Calculated properties

gaseous GeBr (name: bromogermylidyne radical) was studied in binary-encounter-Bethe (BEB) theory on G0W0 levels//ωB97X-D3(BJ) (remark: not checked against measurements), where its total cross section for ionization by electron impact at 50 eV equals 8.78 Å², its total cross section for ionization by electron impact at 70 eV equals 8.55 Å², its total cross section for ionization by electron impact at 100 eV equals 7.74 Å², its total cross section for ionization by electron impact at 200 eV equals 5.55 Å², its total cross section for ionization by electron impact at 500 eV equals 3.01 Å² and its total cross section for ionization by electron impact at 1000 eV equals 1.77 Å².